Formula & Symmetry & Functional & Result \\
\hline
Tl2PuO2Cl4 & C2/m & r2SCAN+U & closest Pu–O contact distance 1.73 Å; closest Pu–Cl contact distance 2.69 Å; closest Tl–Cl contact distance 3.27 Å \\
Y2PdPt & P21/m & r²SCAN & N(E$_{F}$) 0.65 per eV per atom \\